Simulation summary

crystal, space group, functional, theoretical band gap [eV]
tetragonal BaPbO3, I4/mcm, PBE0, 1.02